Task: estimate the MS1 result for the ordered Zr0.5Ti1.5N (010) surface [Amm2, #38] (10.4 Å film).
Answer: theoretical band gap Eg 0.00 eV

Task: estimate the DFT-HSE06 result for Mg2Rh3Ge2 [R-3m].
Answer: theoretical band gap Eg 0.00 eV

Q: What does DFT-HSE06 give for AgSn4 [P4/nbm, #125]?
A: The theoretical band gap Eg is 0.00 eV.

Q: What does DFT-HSE06 give for MnIrCoPb [Imm2, #44]?
A: The theoretical band gap Eg is 0.00 eV.